With optB88-vdW//rev-vdW-DF2, we obtain for the dissociation of adsorbed CH3CO into adsorbed CH3C and O on Mo(111) (remark: not checked against measurements) a reaction energy with each species adsorbed separately of -1.26 eV.

Calculations on the reaction Ru(Me-amd)2(CO)2* + H* → Ru(Me-amd)(CO)2* + HMe-amd* on Ru(10-11) (HMe-amd: N,N'-dimethylacetamidine, Me-amd: N,N'-dimethylacetamidinate) with r²SCAN+rVV10//rev-vdW-DF2 (remark: this method puts whole depositions too far uphill) yield a reaction energy with each species adsorbed separately of -0.71 eV.